{"formula": "MgGeN2", "sg": "I-42d", "case": "(110) surface, 5.0 Å film", "xc": "HSE", "mean nearest-neighbour (NN) spacing [angstrom]": 1.841, "film thickness measured between the outermost atomic centers [angstrom]": 3.578, "minimum interatomic distance [angstrom]": 1.732}
{"formula": "Al3Ga5C6 (aluminum gallium carbide)", "sg": "Pm, #6", "xc": "r²SCAN", "remark": "doubtful: two programs disagree under PBEsol", "mean nearest-neighbour (NN) spacing [angstrom]": 1.987, "lattice parameter a [angstrom]": 5.829, "c [angstrom]": 8.762, "average distance from Ga to its 4 nearest neighbors [angstrom]": 2.107}